Computed values

- CaLa2Te4 in I-42d, at 300 K: r²SCAN+rVV10 phonon thermal conductivity in the a direction inside one 100 nm grain 0.84 W m-1 K-1, single-grain lattice thermal conductivity κ$_l$ (b axis, 100 nm grain) 0.84 W m-1 K-1, intragranular κ$_{lat}$ along the c axis (grain size 100 nm) 0.91 W m-1 K-1
- α-NaSbS$_2$: r2SCAN highest polar LO phonon frequency 342 cm⁻¹
- MgRh$_6$P$_4$ in P$\bar{6}$m2, #187: r2SCAN energy below which phonons contribute half of the electrical resistivity at 77 K 12 meV
- CaSc$_2$Te$_4$ in P2/m, #10, hole carriers: r²SCAN+SOC (remark: The undoped crystal's own electrons and holes change the coefficient by 10 μV/K or more up to 10¹⁸ per cm³ at 300 K, up to 10¹⁹ at 600 K and up to 10²⁰ at 900 K, and the second set's often at heavier doping and lower temperature too. Those values hang on the gap, and on giving electrons and holes the same relaxation time. r2SCAN usually makes a gap too narrow. HSE06 gives these bands a gap of 0.54 eV) maximum power factor divided by relaxation time at 300 K with a Seebeck coefficient magnitude of at least 100 μV/K 2.4 ×10¹⁰ W/(m K² s), maximum power factor divided by relaxation time at 600 K with a Seebeck coefficient magnitude of at least 100 μV/K 10 ×10¹⁰ W/(m K² s)
- La$_2$Ni$_2$Zn in Immm, #71: r2SCAN a-axis resistivity at 300 K 56 μΩ-cm, 300 K resistivity in the b direction 82 μΩ-cm, ρ (I ∥ c) at 300 K 120 μΩ-cm
- Sc$_2$TiO$_5$ in Pnma, #62: r2SCAN mean force-constant self-term for Sc 215 N/m, mean force-constant self-term for Ti 413 N/m, mean force-constant self-term for O 209 N/m
- PrNiGe$_3$ in Cmmm, #65: r2SCAN plasma frequency 3.9 eV, r.m.s. band velocity at the Fermi level 0.66 ×10⁶ m/s, total density of states at E$_F$ (spin up + spin down) 0.26 per eV per atom, electron-phonon interaction constant λ$_{el}$-ph 0.43, electron-phonon coupling parameter for transport 0.45, energy below which phonons contribute 50% of the transport coupling constant λ$_{tr}$ 12 meV
- Ag$_2$Al$_2$TeSe$_3$ in C2, #5: r²SCAN+rVV10 and r²SCAN C$_{11}$ 75.6 GPa, C$_{12}$ 48.7 GPa, C$_{13}$ 45.5 GPa, C$_{22}$ 73.5 GPa, C$_{23}$ 51.7 GPa, C$_{33}$ 82.1 GPa
- Zn$_2$Sc$_2$O$_5$ in R3m, #160: r2SCAN ΔE$_{hull}$ 106 meV atom⁻¹, E$_{coh}$ per atom 5.57 eV/atom, ρ$_{calc}$ 4.55 g/cc
- Ba$_3$Sc$_2$O$_5$S in P4/mmm, #123, T = 300 K: r2SCAN phonon thermal conductivity in the a direction inside one 100 nm grain 3.5 W m-1 K-1, single-grain lattice thermal conductivity κ$_l$ (b axis, 100 nm grain) 3.5 W m-1 K-1, intragranular κ$_{lat}$ along the c axis (grain size 100 nm) 1.2 W m-1 K-1
- half-Heusler TiPtGe, hole carriers: r²SCAN+SOC (remark: The undoped crystal's own electrons and holes change the coefficient by 10 μV/K or more up to 10¹⁹ per cm³ at 900 K, and the second set's often at heavier doping and lower temperature too. Those values hang on the gap, and on giving electrons and holes the same relaxation time) thermopower S with 1e+18 carriers/cm³ at 900 K 264 μV K⁻¹, thermopower S with 1e+19 carriers/cm³ at 900 K 530 μV K⁻¹, thermopower S with 1e+20 carriers/cm³ at 900 K 350 μV K⁻¹, thermopower S with 1e+21 carriers/cm³ at 900 K 172 μV K⁻¹
- alpha-SnS in Pnma, #62: r²SCAN+rVV10 rms vibrational amplitude of tin along a single axis at T = 298 K 0.122 Å, rms vibrational amplitude of sulfur along a single axis at T = 298 K 0.116 Å